SnPb2SiO8 (space group C2/m), cell parameters taken from SnGe2SiO8 / LDA / calculated electronic band gap 1.9 eV
MgSn5 (space group P-62m), +0.75% uniaxial strain along [0001] / optB88-vdW / electronic DOS in a window of about ±0.2 eV centered on the Fermi energy 0.535 states/eV per atom / total energy per atom referenced to zero strain 0.333 meV per atom / uniaxial stress (tension positive) 0.365 GPa
Co2AlSi2 (space group P-3m1), biaxially strained by +1% in the (0001) plane / HSE06 / calculated electronic band gap 0.0 eV
MgHg2SSe2 (space group Cmc21) / r²SCAN / length of lattice vector a 12.76 Å / b 7.344 Å / cell parameter along the c axis 6.945 Å / density 6.282 g/cm³ / average distance from each atom to its closest neighbor 2.536 Å